Q: What does HSE06 with spin–orbit coupling give for the ZnCdSe (Zn fraction 0.1875)/MgSSe (Se fraction 0.125) heterojunction grown on InP(001)?
A: The electron barrier from the first layer into the second is 1.38 eV, the hole barrier from the first layer into the second is 1.21 eV, the calculated first layer's gap is 1.46 eV and the calculated second layer's gap is 4.05 eV.

Q: What does HSE06 with spin–orbit coupling give for the GaSb/InGaAs (In fraction 0.75) heterojunction grown on GaSb(001)?
A: The electron barrier from the first layer into the second is -0.875 eV, the hole barrier from the first layer into the second is 0.479 eV, the calculated first layer's gap is 0.589 eV and the calculated second layer's gap is 0.194 eV.

Task: estimate the HSE06 with spin–orbit coupling result for the Ge/Si₀.₅₉₃₇₅Ge₀.₃₄₃₇₅Sn₀.₀₆₂₅ heterojunction grown on Ge(001).
Answer: electron barrier from the first layer into the second -0.342 eV, hole barrier from the first layer into the second 0.340 eV, calculated first layer's gap 0.716 eV and calculated second layer's gap 0.714 eV

Task: estimate the HSE06 with spin–orbit coupling result for the AlGaAs (Al fraction 0.3125)/AlAsP (P fraction 0.0625) heterojunction grown on GaAs(001).
Answer: electron barrier from the first layer into the second -0.165 eV, hole barrier from the first layer into the second 0.434 eV, calculated first layer's gap 1.72 eV and calculated second layer's gap 1.99 eV

Task: estimate the HSE06 with spin–orbit coupling result for Al0.125Ga0.875As/Al0.8125Ga0.1875As0.1875P0.8125 on GaAs(001).
Answer: electron barrier from the first layer into the second -0.223 eV, hole barrier from the first layer into the second 0.647 eV, calculated first layer's gap 1.44 eV and calculated second layer's gap 1.86 eV

Task: estimate the HSE06 with spin–orbit coupling result for the In₀.₃₇₅Al₀.₆₂₅As₀.₁₈₇₅P₀.₈₁₂₅/GaAs heterojunction grown on GaAs(001).
Answer: electron barrier from the first layer into the second -0.124 eV, hole barrier from the first layer into the second -0.657 eV, calculated first layer's gap 2.08 eV and calculated second layer's gap 1.30 eV

Task: estimate the HSE06 with spin–orbit coupling result for the AlAsSb (Sb fraction 0.5)/GaAsSb (Sb fraction 0.5) heterojunction grown on GaAs₀.₅Sb₀.₅(001).
Answer: electron barrier from the first layer into the second -0.370 eV, hole barrier from the first layer into the second -0.442 eV, calculated first layer's gap 1.57 eV and calculated second layer's gap 0.754 eV

Q: What does HSE06 with spin–orbit coupling give for the SiGe (Ge fraction 0.5625)/SiGe (Ge fraction 0.25) heterojunction grown on Si₀.₇₅Ge₀.₂₅(001)?
A: The electron barrier from the first layer into the second is -0.153 eV, the hole barrier from the first layer into the second is 0.319 eV, the calculated first layer's gap is 0.854 eV and the calculated second layer's gap is 1.02 eV.

Task: estimate the HSE06 with spin–orbit coupling result for the InGaAs (In fraction 0.625)/AlAsSb (Sb fraction 0.5625) heterojunction grown on InP(001).
Answer: electron barrier from the first layer into the second 0.974 eV, hole barrier from the first layer into the second -0.0304 eV, calculated first layer's gap 0.536 eV and calculated second layer's gap 1.48 eV

Task: estimate the HSE06 with spin–orbit coupling result for the AlGaN (Al fraction 0.9375)/GaN heterojunction grown on Al₀.₆₈₇₅Ga₀.₃₁₂₅N(101̄0).
Answer: electron barrier from the first layer into the second -1.09 eV, calculated first layer's gap 5.37 eV and calculated second layer's gap 3.41 eV

Task: estimate the HSE06 with spin–orbit coupling result for the InAs/AlGaSb (Al fraction 0.375) heterojunction grown on Al₀.₃₇₅Ga₀.₆₂₅Sb(001).
Answer: electron barrier from the first layer into the second 1.20 eV, hole barrier from the first layer into the second -0.383 eV, calculated first layer's gap 0.232 eV and calculated second layer's gap 1.05 eV

Q: What does HSE06 with spin–orbit coupling give for the SiGe (Ge fraction 0.46875)/Si₀.₁₈₇₅Ge₀.₇₈₁₂₅Sn₀.₀₃₁₂₅ heterojunction grown on Si(001)?
A: The electron barrier from the first layer into the second is 0.108 eV, the hole barrier from the first layer into the second is -0.438 eV, the calculated first layer's gap is 0.799 eV and the calculated second layer's gap is 0.470 eV.

Task: estimate the HSE06 with spin–orbit coupling result for Si0.65625Ge0.34375/Si0.9375Ge0.0625 on Si0.75Ge0.25(110).
Answer: electron barrier from the first layer into the second -0.140 eV, hole barrier from the first layer into the second 0.219 eV, calculated first layer's gap 0.975 eV and calculated second layer's gap 1.06 eV

Task: estimate the HSE06 with spin–orbit coupling result for the In₀.₁₈₇₅Al₀.₆₈₇₅Ga₀.₁₂₅N/GaN heterojunction grown on GaN(0001).
Answer: electron barrier from the first layer into the second -0.245 eV, calculated first layer's gap 3.78 eV and calculated second layer's gap 3.22 eV

Q: What does a dielectric-dependent hybrid with spin–orbit coupling give for the Ba₀.₅Pb₀.₅Zr₀.₅Ti₀.₅O₃/BaTiO₃ heterojunction grown on BaTiO₃(001) (remark: this method failed a lab check: barrier for electrons)?
A: The electron barrier from the first layer into the second is -0.594 eV.

Task: estimate the HSE06 with spin–orbit coupling result for GaAs0.5Sb0.5/GaAs0.8125Sb0.1875 on GaAs0.95Sb0.05(001).
Answer: electron barrier from the first layer into the second -0.227 eV, hole barrier from the first layer into the second 0.341 eV, calculated first layer's gap 0.862 eV and calculated second layer's gap 0.977 eV

Task: estimate the HSE06 with spin–orbit coupling result for the AlSb/GaSb heterojunction grown on AlSb(110).
Answer: electron barrier from the first layer into the second -0.607 eV, hole barrier from the first layer into the second -0.495 eV, calculated first layer's gap 1.54 eV and calculated second layer's gap 0.441 eV
Experiment gives the interface of GaSb with AlSb a conduction band offset of 0.487 eV (AlSb's edge is the higher, 300 K) and a valence band offset of 0.4 eV (in size).

Q: What does HSE06 with spin–orbit coupling give for the SiGe (Ge fraction 0.5)/SiGe (Ge fraction 0.375) heterojunction grown on Si₀.₆₂₅Ge₀.₃₇₅(001)?
A: The electron barrier from the first layer into the second is -0.102 eV, the hole barrier from the first layer into the second is 0.128 eV, the calculated first layer's gap is 0.965 eV and the calculated second layer's gap is 0.990 eV.

Task: estimate the HSE06 with spin–orbit coupling result for the AlGaSb (Al fraction 0.5625)/In₀.₈₁₂₅Al₀.₁₈₇₅As₀.₆₈₇₅Sb₀.₃₁₂₅ heterojunction grown on Al₀.₅₆₂₅Ga₀.₄₃₇₅Sb(001).
Answer: electron barrier from the first layer into the second -0.977 eV, hole barrier from the first layer into the second 0.157 eV, calculated first layer's gap 1.24 eV and calculated second layer's gap 0.419 eV

Task: estimate the HSE06 with spin–orbit coupling result for the InAsP (P fraction 0.125)/InAlAs (In fraction 0.375) heterojunction grown on InP(001).
Answer: electron barrier from the first layer into the second 0.804 eV, hole barrier from the first layer into the second 0.360 eV, calculated first layer's gap 0.447 eV and calculated second layer's gap 1.61 eV

Task: estimate the HSE06 with spin–orbit coupling result for the SiGe (Ge fraction 0.84375)/GeSn (Sn fraction 0.03125) heterojunction grown on Si₀.₃₁₂₅Ge₀.₆₈₇₅(110).
Answer: electron barrier from the first layer into the second -0.155 eV, hole barrier from the first layer into the second -0.237 eV, calculated first layer's gap 0.865 eV and calculated second layer's gap 0.473 eV

Task: estimate the HSE06 with spin–orbit coupling result for the AlGaSb (Al fraction 0.5)/GaSb heterojunction grown on GaSb(110).
Answer: electron barrier from the first layer into the second -0.352 eV, hole barrier from the first layer into the second -0.207 eV, calculated first layer's gap 1.15 eV and calculated second layer's gap 0.593 eV

Q: What does a dielectric-dependent hybrid with spin–orbit coupling give for the β-(In₀.₂₅Ga₀.₇₅)₂O₃/β-(Al₀.₂₅Ga₀.₇₅)₂O₃ heterojunction grown on β-Al₀.₂₅In₀.₂₅Ga₁.₅O₃(001)?
A: The electron barrier from the first layer into the second is 0.622 eV, the calculated first layer's gap is 4.58 eV and the calculated second layer's gap is 5.20 eV.

Q: What does HSE06 with spin–orbit coupling give for Si0.84375Ge0.15625/Si on Si(110)?
A: The electron barrier from the first layer into the second is -0.0412 eV, the hole barrier from the first layer into the second is 0.171 eV, the calculated first layer's gap is 0.993 eV and the calculated second layer's gap is 1.12 eV.

Q: What does a dielectric-dependent hybrid with spin–orbit coupling give for β-Ga2O3/β-Al0.75In0.5Ga0.75O3 on β-Ga2O3(−201)?
A: The electron barrier from the first layer into the second is 0.180 eV, the calculated first layer's gap is 5.05 eV and the calculated second layer's gap is 4.97 eV.

Q: What does HSE06 with spin–orbit coupling give for the Si₀.₁₅₆₂₅Ge₀.₇₈₁₂₅Sn₀.₀₆₂₅/Ge heterojunction grown on Si₀.₈₇₅Sn₀.₁₂₅(110)?
A: The electron barrier from the first layer into the second is 0.0205 eV, the hole barrier from the first layer into the second is -0.0189 eV, the calculated first layer's gap is 0.600 eV and the calculated second layer's gap is 0.602 eV.

Task: estimate the HSE06 with spin–orbit coupling result for the In₀.₆₂₅Al₀.₁₂₅Ga₀.₂₅As/InGaAs (In fraction 0.3125) heterojunction grown on In₀.₃₇₅Al₀.₆₂₅As(001).
Answer: electron barrier from the first layer into the second -0.0143 eV, hole barrier from the first layer into the second -0.0169 eV, calculated first layer's gap 0.750 eV and calculated second layer's gap 0.719 eV

Q: What does HSE06 with spin–orbit coupling give for Al0.125Ga0.875N/In0.1875Al0.6875Ga0.125N on GaN(0001)?
A: The electron barrier from the first layer into the second is 0.0925 eV, the calculated first layer's gap is 3.47 eV and the calculated second layer's gap is 3.78 eV.

Task: estimate the a dielectric-dependent hybrid with spin–orbit coupling result for the Ca₀.₅Pb₀.₅SnO₃/KTaO₃ heterojunction grown on SrSnO₃(001) (remark: this method failed a lab check: barrier for electrons).
Answer: electron barrier from the first layer into the second -0.235 eV

Q: What does HSE06 with spin–orbit coupling give for the InP/InGaP (In fraction 0.875) heterojunction grown on InP(001)?
A: The electron barrier from the first layer into the second is 0.00783 eV, the hole barrier from the first layer into the second is -0.0468 eV, the calculated first layer's gap is 1.38 eV and the calculated second layer's gap is 1.35 eV.

Task: estimate the HSE06 with spin–orbit coupling result for the InAlP (In fraction 0.75)/InGaAs (In fraction 0.4375) heterojunction grown on In₀.₄₃₇₅Ga₀.₅₆₂₅As(110).
Answer: electron barrier from the first layer into the second -0.547 eV, hole barrier from the first layer into the second -0.546 eV, calculated first layer's gap 1.80 eV and calculated second layer's gap 0.708 eV

Task: estimate the a dielectric-dependent hybrid with spin–orbit coupling result for the SrGeO₃/SrTiO₃ heterojunction grown on SrTi₀.₅Ge₀.₅O₃(001) (remark: this method failed a lab check: barrier for electrons).
Answer: electron barrier from the first layer into the second 1.33 eV